First-principles data

Q: What does SevenNet-l3i5 (machine-learned potential) give for zincblende AlP (space group No. 216)?
A: The volume is 20.8 Å^3/atom.

Q: What does r2SCAN meta-GGA give for B2 IrAl (space group No. 221) ([111] axis strained uniaxially by -3%) (remark: doubtful)?
A: The density of states N(E) averaged over approximately EF ± 0.2 eV is 0.204 states/eV per atom.

Task: estimate the LAK result for TaTiSiGe (space group No. 6).
Answer: density of states N(E) averaged over approximately EF ± 0.2 eV 0.500 states/eV per atom

Q: What does DFT (PBE) give for a 2D slab of NbSe₂ (uniaxial strain εyy = +1.5%, y in-plane and ⊥ shortest lattice vector)?
A: The density of states N(E) averaged over approximately EF ± 0.2 eV is 0.917 states/eV per atom, the energy relative to the unstrained structure is 1.808 meV atom⁻¹ and the 2D uniaxial stress σ (positive in tension) is 1.149 N/m.

Task: estimate the DFT (PBEsol) result for ordered Ge₀.₂Si₀.₈C (space group No. 119) ([110] axis strained uniaxially by -2.4%).
Answer: average transverse strain 0.665 %

In experiments on BiOCl (P4/nmm) at ambient pressure, the band gap is 3.3 eV.
Task: estimate the HSE06@PBE result for tetragonal BiOCl (at 2 GPa).
Answer: calculated band gap Eg 3.67 eV

Task: estimate the DFT (PBEsol) result for zincblende Si₀.₅Ge₀.₅.
Answer: volume 21.2 Å^3/atom

Q: What does SevenNet-0 (machine-learned potential) give for Mg₃O₂Se (space group No. 164)?
A: The Hill-averaged shear modulus GH is 52.77 GPa, the VRH Young's modulus is 136.6 GPa, the C11 is 175.3 GPa, the C12 is 92.66 GPa, the C13 is 64.36 GPa and the C33 is 203.2 GPa.

Q: What does PBE+U give for KFeBO₃ (space group No. 19)?
A: The magnetic moment per atom is 0.00 Bohr magnetons per atom.

Q: What does PBE+D3(BJ) give for ordered Sn₀.₅Ge₀.₅ (space group No. 51) (remark: without LO-TO splitting)?
A: The top zone-centre optical mode is 225 cm-1.

Task: estimate the r2SCAN meta-GGA result for ordered Hf₀.₁₂₅Ti₀.₈₇₅Si (space group No. 6) ([010] axis strained uniaxially by +1%).
Answer: a-axis length 8.214 Å, b 3.688 Å, c 8.253 Å, ρ 5.074 g/cm^3, mean nearest-neighbor separation 2.494 Å and shortest Hf–X distance (X in the first shell) 2.626 Å

As measured, MgSiO3 (enstatite, Pbca) has a band gap of 8.8 eV (300 K, normal-incidence specular reflectance).
Task: estimate the PBE0@PBE result for MgSiO₃ (space group No. 155).
Answer: calculated direct gap Eg,dir 8.017 eV